Computed values

formula; space group; case; theory; remark; result
clean GaP(110) slab; -; "etch step (*Cl)2(*PH)GaCl → the surface without it + GaCl3(g) (GaCl3 leaving; once the site has reacted with 3 HCl), 1.25 nm² cell"; r2SCAN+rVV10; -; ΔE_ZPE for the reaction to the separated products -0.05 eV
α-cristobalite SiO2(101) with OSiMe3 and OH coverages of 2.4 and 2.4 nm⁻²; -; "Cl atom (bonded to Mo; one of 3 alike) of intact adsorbed MoCl5, coverage 0.61 per nm²"; r2SCAN ΔSCF on r2SCAN+rVV10 geometries; "its lab check passed, but had no case like this; one of several forms of this termination; less sure, as electrons probably drifted into a level that the hole pulls down"; Cl 2p3/2 binding energy (referenced to the vacuum level of the adsorbate-free surface, calibrated to one measured line) 204.28 eV
cubic Rh; Fm-3m; randomly distributed substitutional Pt on Rh sites, 5.8 per 100 lattice sites; r2SCAN on PBEsol geometries; -; density of states at the Fermi level 1.2 states/(eV atom)
dissociation of adsorbed SiF2CH3 into adsorbed CH3 and SiF2 on Si/Ti-terminated C54-TiSi2(131) (axis setting a < b < c); -; -; optB88-vdW//rev-vdW-DF2; not checked against measurements; ΔE_rxn (species adsorbed separately) 0.25 eV
AlN; -; Os substitutional on Al, charge 0, spin 1/2, about Cs symmetry, nucleus: Os with 4 N at 2.00 to 2.14 Å, part of the defect and with the most spin; r2SCAN on HSE06 geometries; "transition-metal guests' couplings missed their lab check; the orbital term is left out, and may be large; the isotropic part lacks core polarization; in a test radical the isotropic part was over 25% off the all-electron value"; Os-189 anisotropic HFCC b (A∥ = a + 2b) 73.4 MHz
a-Y2O3; -; reaction Y-O + HCl → Y-Cl + H-O of one molecule with one Y-O bond, at one 2.22 Å bond picked as typical, with the attacked Y bonded to 6 O, and the leaving O to 4 Y at angles of 104°, 106° and 135° to the bond; PBE0-D3(BJ) on r2SCAN+rVV10 geometries; a learned potential made the glass; calculated E_LUMO − E_HOMO at Γ for the starting cell without the molecule 5.95 eV
MgO; -; defect pair of a Ga substitutional on Mg and a Li substitutional on Mg, charge -1, spin 1/2, about C2v symmetry, nucleus: Ga with 4 O at 2.03 to 2.19 Å, part of the defect and with the most spin; r2SCAN on HSE06 geometries; this charge is never the stable one; "⁶⁹Ga nuclear quadrupole coupling eQV_zz/h 9.20 MHz; net spin within the atom's Voronoi cell 0.391 electrons"
interstitial H in amorphous In-Sn-Zn oxide (In:Sn:Zn = 1:1:1); -; 150-atom sample no. 6; HISS + transition-state theory with r2SCAN prefactors; "a learned potential made the glass; the activation energy is too high, to judge by measurements on In-Ga-Zn oxides"; "log10 of the defect diffusion coefficient in cm²/s for charge state +1 at 100 °C -22.1; log10 of the defect diffusion coefficient in cm²/s for charge state +1 at 200 °C -17.7; log10 of the defect diffusion coefficient in cm²/s for charge state +1 at 300 °C -14.8; log10 of the defect diffusion coefficient in cm²/s for charge state +1 at 400 °C -12.7"
Si dangling bond (backed by one Ge, one O and one Si) with P in place of the Si near the interface of SiO2 on Si0.5Ge0.5(001) strained to Si; -; 0.7 Å into the Si0.5Ge0.5 from interface 2; DFT-HSE06; "one site in one model; not checked against measurements"; passivation reaction energy (negative if exothermic) exchanging atoms with black P and Si (Fermi level at mid-gap of Si0.5Ge0.5) -0.25 eV
β-Ga2O3; C2/m; Pb substitutional on Ga, charge 0, spin 1/2, on the Ga site with 6 O at a mean 2.00 Å, about Cs symmetry, nucleus: O with 3 Ga at 1.87 to 2.07 Å and 1 Pb at 2.28 Å, 2.28 Å from the atom with the most spin; DFT-HSE06; this charge is never the stable one; PAW-sphere p spin population of the atom 0.070 electrons
amorphous In-Zn-O with In:Zn = 1:3; -; "Zn atom (bonded to 4 O; 3.99 Å from the defect) at an O vacancy holding one H (charge -1; as H on metal; the missing O was bonded to 1 In and 3 Zn; nearest metals In at 1.5 Å, Zn at 1.8 Å, Zn at 1.9 Å, Zn at 2.2 Å and In at 3.3 Å)"; DFT-r2SCAN; "not checked against measurements; a learned potential made the glass; it may ionize in a larger cell; metals trap two of the electrons, and in HSE06 such forms are almost never as stable as charge +1; without the cell's charged background, about 0.2 eV higher per unit of positive charge; with the core hole its sign may differ"; "initial-state Zn 1s core-level shift (CLS) from the mean Zn binding energy in the defect-free film 0.05 eV; Zn 1s binding energy shift without final-state effects, relative to the same atom in the absence of the defect -0.12 eV"
hexagonal La2O3; P-3m1; Sb substitutional on La, net spin 0 μB at charge +2 and 1 μB at charge +1, in a metastable form at charge +2; DD-r2SCAN; one charge is never the lowest (negative U); "double donor level (+/2+) above Ev 2.25 eV; double donor level (+/2+) below Ec 3.78 eV"
α-Al2O3(0001), hydroxylated, 15.3 bridging OH groups/nm²; -; "reaction O-AlBr2* + H2O → O-AlBr(OH)* + HBr (co-reactant's ligand exchange; following O-H* + AlBr3 → O-AlBr2* + HBr; the grafted Al is bonded to one O and two OH of the surface), 1.37 nm² cell"; ωB97M-V//r2SCAN+rVV10; "r2SCAN+rVV10 missed its lab check on barriers; a lower path may exist; other bonds change too; the saddle may be that of another motion"; energetic span of the reaction path, desorption included (largest rise from any state to a later one) 0.96 eV
N vacancy with added F near the interface of Si3N4 on the polar faces of GaN; -; 1.5 Å into the amorphous Si3N4 from interface 1, the Ga face, (0001), of GaN against Si3N4; DFT-HSE06; "one site in one model; a metastable level; the defect moves or rebonds away from this site; this method missed its lab check"; "thermodynamic charge-state transition energy (+2/+1) from the valence band top of GaN 2.07 eV; thermodynamic charge-state transition energy (+1/0) from the valence band top of GaN 1.01 eV"
a bilayer of H-WSTe (S-W-Te from the bottom) in AbA AbA stacking; -; sites lettered from the bottom, anions in capitals; optB86b-vdW; "not checked against measurements; rough, as the gap is nearly or fully closed"; electrostatic potential difference (vacuum above minus vacuum below) 2644.1 mV
N2H4(a) → 2 NH2(a) over Pt(111); -; -; rev-vdW-DF2; "this method missed its lab check; only an estimate, as no saddle converged"; "Ea from the adsorbed reactant 0.58 eV; saddle-point energy with respect to the gaseous reactant -0.96 eV"